PBEsol run on TiRuNiIr [P4mm] finished: density ρ = 12.48 g cm⁻³, mean distance to the closest neighbouring atom = 2.548 Å, cell parameter a = 3.103 Å, unit cell dimension c = 5.523 Å, mean bond length between the Ir site and its 14 nearest neighbours = 2.772 Å
LDA run on NaCl-type NbC finished: density ρ = 8.040 g cm⁻³, mean distance to the closest neighbouring atom = 2.213 Å, cell parameter a = 4.426 Å, mean bond length between the Nb site and its 6 nearest neighbours = 2.213 Å [measured: density = 7.82 g/cm³ (cubic, 298 K), a = 4.471 Å (before irradiation)]
PBEsol run on InLi₇O₄ [C2/m, monoclinic] finished: density ρ = 2.505 g cm⁻³, mean distance to the closest neighbouring atom = 1.859 Å, cell parameter a = 7.102 Å, lattice constant b = 5.900 Å, unit cell dimension c = 7.208 Å, angle β between the conventional lattice vectors a and c = 93.56 degrees
PBEsol run on Cd4HgS5 [I-4] finished: density ρ = 5.421 g cm⁻³, mean distance to the closest neighbouring atom = 2.523 Å, cell parameter a = 9.225 Å, unit cell dimension c = 5.834 Å, mean bond length between the S site and its 4 nearest neighbours = 2.526 Å [measured: Cd4HgS5 (phase not stated): density = 5.492 g/cm³ (orthorhombic, X-ray density from lattice parameters)]
PBEsol run on SnCd₄SeTe₄ [R3m, rhombohedral] finished: density ρ = 7.183 g cm⁻³, mean distance to the closest neighbouring atom = 2.959 Å, cell parameter a = 4.226 Å, unit cell dimension c = 51.92 Å, mean bond length between the Cd site and its 6 nearest neighbours = 2.974 Å
PBEsol run on HfSi₅N₈ [I4̄, tetragonal] finished: density ρ = 4.882 g cm⁻³, mean distance to the closest neighbouring atom = 1.758 Å, cell parameter a = 6.673 Å, unit cell dimension c = 6.585 Å, mean bond length between the Hf site and its 4 nearest neighbours = 1.982 Å
PBE+D3(BJ) run on GaNbS₄ [P6̄m2, hexagonal] finished: density ρ = 4.402 g cm⁻³, mean distance to the closest neighbouring atom = 2.460 Å, cell parameter a = 3.378 Å, unit cell dimension c = 11.11 Å, mean bond length between the Ga site and its 6 nearest neighbours = 2.442 Å
r2SCAN run on TiMo2SiC4 [P3m1], P3m1 order with 30% unlike pairs finished: density ρ = 5.353 g cm⁻³, mean distance to the closest neighbouring atom = 1.965 Å, cell parameter a = 3.198 Å, unit cell dimension c = 22.13 Å
PBE+D3(BJ) run on AgCuBr₂ [P4̄m2, tetragonal] finished: density ρ = 5.848 g cm⁻³, mean distance to the closest neighbouring atom = 2.648 Å, cell parameter a = 4.036 Å, unit cell dimension c = 5.773 Å, mean bond length between the Br site and its 4 nearest neighbours = 2.648 Å
PBE run on Sn2CdSe3 [P-3m1] finished: density ρ = 6.123 g cm⁻³, mean distance to the closest neighbouring atom = 2.961 Å, cell parameter a = 4.234 Å, unit cell dimension c = 10.25 Å, mean bond length between the Cd site and its 6 nearest neighbours = 2.905 Å
r2SCAN run on Cu₂CdTiSe₄ [I4̄2m, tetragonal] finished: density ρ = 5.368 g cm⁻³, mean distance to the closest neighbouring atom = 2.449 Å, cell parameter a = 5.771 Å, unit cell dimension c = 11.21 Å, mean bond length between the Ti site and its 4 nearest neighbours = 2.419 Å
PBE run on VMoN₂ [P6̄m2, hexagonal] finished: density ρ = 7.693 g cm⁻³, mean distance to the closest neighbouring atom = 2.110 Å, cell parameter a = 2.846 Å, unit cell dimension c = 10.77 Å, mean bond length between the V site and its 6 nearest neighbours = 2.080 Å